Computed values

Compound; Case; Method; Remark; C-H separation at the saddle point for the dissociating bond [Å]; abs(ν_imag) at the TS, rigid slab [cm-1]; net charge on the adsorbate at the saddle point (Bader partitioning) [e]; ZPE correction to the forward barrier [eV]
the reaction Cu(hfac)(cod)* → Cu(CF3C(O)CC(CF3)O)(cod)* + H* on Al-terminated θ-CuAl2(001) precovered with 3.8 C2H5 per nm²; 1.83 nm² cell, cod: 1,5-cyclooctadiene, hfac: hexafluoroacetylacetonate; rev-vdW-DF2; "the surface itself rearranges; the layer rearranges into a higher form than its reference, and a lower one may exist"; 1.75; 1068; -3.40; -0.23
dissociation of adsorbed CH3CHCHC into CH3CCHC* and H* on Al-terminated Ni2Al3(10-11); -; rev-vdW-DF2; -; 1.59; 1150; -3.12; -0.21
the reaction dmap* → CH3N(CH3)CH2C(CH3)O* + H* on Al/Ni-terminated NiAl(110) precovered with 6.4 O per nm²; 0.94 nm² cell, dmap: 1-dimethylamino-2-propoxide; rev-vdW-DF2; "the barrier may be too high, as the path starts above the reactants' lowest state; the surface itself rearranges; the search may have missed a lower arrangement of the layer"; 2.21; 103; -0.64; -0.21
reaction IrCp(CO)2* → Ir(cyclo[CCHCHCHCH])(CO)2* + H* on Ir(211) precovered with 1.6 (Cp) per nm²; cell cross-section 1.82 nm^2; rev-vdW-DF2; -; 1.57; 800; -0.42; -0.12
loss of one H atom from adsorbed Rh(CH2CHCH2)(CO)2 to the Rh(111) surface, leaving Rh(CH2CHCH)(CO)2* and H*, at an oxygen precoverage of 7.9 atoms per nm²; cell cross-section 1.01 nm^2; rev-vdW-DF2; "the barrier may be too high, as the path starts above the reactants' lowest state; the layer rearranges into a higher form than its reference, and a lower one may exist; the search may have missed a lower arrangement of the layer"; 1.68; 643; 0.12; -0.15
the reaction CH2N(CH)CH2CH2N* → CHN(CH)CH2CH2N* + H* on Co/Si-terminated CoSi2(110); -; rev-vdW-DF2; -; 1.72; 683; -2.89; -0.17
reaction Ni(CH2CHCH2)(Cp)* → Ni(cyclo[CCHCHCHCH])(CH2CHCH2)* + H* on Ni-terminated δ-Ni2Si(100) (axes b < a < c) precovered with 13.4 Si per nm²; cell cross-section 1.05 nm^2; rev-vdW-DF2; "the surface itself rearranges; DFT didn't follow the whole path"; 1.47; 901; -1.43; -0.20
cyclo[CH2CH2CH2CH2CH]* + * → cyclo[CH2CH2CH2CHCH]* + H* on Al-terminated ZrAl3(110) in the D0_23 structure; -; rev-vdW-DF2; -; 1.62; 807; -0.83; -0.17